DFT results

Formula	Space group	Case	Theory	Average volume per atom [Å3/atom]
AlBaSnZn2	I4mm	-	optPBE-vdW	25.0
Ru3Ta4	P6/mmm	-	r²SCAN	16.3
CsScSe2	R3m	-	GGA-PBEsol	28.0
AgSTl	P4/nmm	-	vdW-DF2	27.2
GaAlAsSb	P3m1	-	GGA-PBEsol	25.7
PbSi3	P3m1	-	r²SCAN	24.4
strontium telluride	P63/mmc	+2.4% [11-20] uniaxial strain	GGA-PBEsol	36.9
BeCN2	I-4m2	at 10 GPa	r²SCAN	8.8